Computed values

We ran r²SCAN on r²SCAN+rVV10 geometries on an S atom (in F4S, which has no bond to the surface; bonded to 4 F) of reacted SF6 (split into F4S (with no bond to the surface) and 2 × F (on Ti)) on NH-terminated TiN(111) (1 ML of NH on the sites of the next N layer) (adsorbed at a surface density of 1.08 × 10¹⁴ per cm²) (remark: an idealized termination; other products may be lower) and found that its Bader charge of S (ground state) is 2.60 e.

When the S_O-Y_Hf associate in monoclinic hafnium dioxide (charge +3, on the O site with 3 Hf at 2.04 to 2.14 Å, atom: S with 3 O at 1.64 to 2.02 Å, 3 Hf at 2.52 to 3.03 Å and 1 Y at 3.09 Å, part of the defect) is calculated with DFT-r2SCAN, the Bader charge of S (ground state) is 0.93 e.

When the Cu_Ga-S_As associate in gallium(III) arsenide (charge -1, atom: S with 1 Cu at 2.35 Å and 3 Ga at 2.42 Å, part of the defect) is calculated with DFT-r2SCAN, the Bader charge of S (ground state) is -0.85 e.

When an S atom (in F3S, which has no bond to the surface; bonded to 3 F) of reacted SF6 (split into F3S (with no bond to the surface) and 3 × F (on Al)) on bare Al(111) surface (adsorbed at a surface density of 0.91 × 10¹⁴ per cm²) is calculated with r²SCAN on r²SCAN+rVV10 geometries (remark: other products may be lower), the Bader charge of S (ground state) is 1.97 e.

When a Na_Zn center in cubic zinc(II) sulfide (charge state -1) is calculated with DFT-r2SCAN, the Bader charge of S (mean over 4 atoms 2.6 Å from the defect's centre) is -1.02 e and the Bader charge of Zn (mean over 12 atoms 3.8 Å from the defect's centre) is 0.94 e.